DFT results

SiOCH, modeled as methylated amorphous SiO2 with 2.8 Si-CH3 and 1.4 OH per nm², reaction O-H* + Mn(iPr-amd)2 → O-Mn(iPr-amd)* + HiPr-amd (Mn(iPr-amd)2 = bis(N,N'-diisopropylacetamidinato)manganese) at a full inhibitor layer of (dimethylamino)trimethylsilane (bound by SiMe3(NMe2) + H* → SiC3H9* + C2H7N; 0.7 per nm²), 1.45 nm² cell, gas at 10 Pa by transition-state theory on rev-vdW-DF2//r2SCAN+rVV10 (remark: not checked against measurements; from a constrained structure, not a true saddle; one patch of a glass that a learned potential made; the product can fall back, so it assumes a further step that takes 1 s; the slab may have a lower form; with estimated vibrations) => log10 of the net rate per site in s⁻¹, ignoring competing reactions (150 °C) -1.6, log10 of the net rate per site in s⁻¹, ignoring competing reactions (250 °C) -2.6, log10 of the net rate per site in s⁻¹, ignoring competing reactions (350 °C) -3.2
pristine (100) surface of TiN, reaction Mo(cht)(CO)3 → Mo(cht)(CO)2* + CO* (Mo(cht)(CO)3 = tricarbonyl(cycloheptatriene)molybdenum) at a full inhibitor layer of acetylacetone (enol) (bound by Hacac → C5H7O2* + ½ H2; 3.4 per nm²), 1.78 nm² cell, gas at 10 Pa by transition-state theory on optB88-vdW//r2SCAN+rVV10 (remark: not checked against measurements; from a constrained structure, not a true saddle; its electronic state is in doubt; the final products' energy is unknown; with estimated vibrations) => log10 of the net rate per site in s⁻¹, ignoring competing reactions (150 °C) -46.9, log10 of the net rate per site in s⁻¹, ignoring competing reactions (250 °C) -38.6, log10 of the net rate per site in s⁻¹, ignoring competing reactions (350 °C) -32.9
bare Ru(0001), reaction Ru(EtCp)2 → C14H17Ru* + H* (by C-H scission; Ru(EtCp)2 = bis(ethylcyclopentadienyl)ruthenium) at a full inhibitor layer of (tert-butyl)(dimethylamino)dimethylsilane (bound by SiMe2(tBu)(NMe2) → SiC8H20N* + ½ H2; 1.9 per nm²), less one molecule per cell,, 1.57 nm² cell, gas at 10 Pa by transition-state theory on optB88-vdW//r2SCAN+rVV10 (remark: not checked against measurements; an unconfirmed saddle; assumes that the H is carried off; the inhibitors move aside, over an unknown barrier; with estimated vibrations) => log10 of the net rate per site in s⁻¹, ignoring competing reactions (150 °C) 4.2, log10 of the net rate per site in s⁻¹, ignoring competing reactions (250 °C) 4.1, log10 of the net rate per site in s⁻¹, ignoring competing reactions (350 °C) 4.1
monoclinic HfO2(001) after amination to coverages of 3.8 nm⁻² bridging NH2 and 3.8 nm⁻² bridging OH, reaction MoF6 → MoF5* + F*, 1.06 nm² cell, gas at 10 Pa by transition-state theory on r2SCAN+rVV10 (remark: this method missed its lab check on sticking probabilities; includes a surface proton's move; other bonds change too; the product can fall back, so it assumes a further step that takes 1 s; the slab has a lower form) => log10 of the net rate per site in s⁻¹, ignoring competing reactions (150 °C) 4.2, log10 of the net rate per site in s⁻¹, ignoring competing reactions (250 °C) 4.2, log10 of the net rate per site in s⁻¹, ignoring competing reactions (350 °C) 3.6, log10 of the net rate per site in s⁻¹, ignoring competing reactions (450 °C) 1.5
bare W(110), reaction HfCp(NMe2)3 → C11H22HfN3* + H* (by C-H scission; HfCp(NMe2)3 = (cyclopentadienyl)tris(dimethylamido)hafnium) at a full inhibitor layer of benzenethiol (bound by PhSH → C6H5S* + ½ H2; 2.0 per nm²), less one molecule per cell,, 1.48 nm² cell, gas at 10 Pa by transition-state theory on optB88-vdW//r2SCAN+rVV10 (remark: not checked against measurements; with estimated vibrations) => log10 of the net rate per site in s⁻¹, ignoring competing reactions (150 °C) 4.1, log10 of the net rate per site in s⁻¹, ignoring competing reactions (250 °C) 4.1, log10 of the net rate per site in s⁻¹, ignoring competing reactions (350 °C) 4.0
a-Al2O3 (7.2 OH/nm²), reaction O-[C3H9Si]* + InCp → O-In* + [C3H9Si]C5H5 (InCp = (cyclopentadienyl)indium) at a full inhibitor layer of (dimethylamino)trimethylsilane (bound by SiMe3(NMe2) + H* → SiC3H9* + C2H7N; 2.7 per nm²), 1.11 nm² cell, gas at 10 Pa by transition-state theory on HSE06-D3(BJ)//r2SCAN+rVV10 (remark: not checked against measurements; an unconfirmed saddle; one patch of a glass that a learned potential made; the slab has a lower form; with estimated vibrations) => log10 of the net rate per site in s⁻¹, ignoring competing reactions (150 °C) -22.6, log10 of the net rate per site in s⁻¹, ignoring competing reactions (250 °C) -18.2, log10 of the net rate per site in s⁻¹, ignoring competing reactions (350 °C) -15.2
bare copper(111), reaction Ru(dmpd)2 → C14H21Ru* + H* (by C-H scission; Ru(dmpd)2 = bis(2,4-dimethylpentadienyl)ruthenium) at a full inhibitor layer of butanethiol (bound by BuSH → C4H9S* + ½ H2; 6.1 per nm²), less one molecule per cell,, 1.48 nm² cell, gas at 10 Pa by transition-state theory on r2SCAN+rVV10 (remark: not checked against measurements; a higher saddle may lie on the way; a product has no bond to the surface, and might desorb; a surface atom is drawn up, over an unknown barrier; an unconfirmed saddle; assumes that the H is carried off; with estimated vibrations) => log10 of the net rate per site in s⁻¹, ignoring competing reactions (150 °C) -38.5, log10 of the net rate per site in s⁻¹, ignoring competing reactions (250 °C) -31.3, log10 of the net rate per site in s⁻¹, ignoring competing reactions (350 °C) -26.4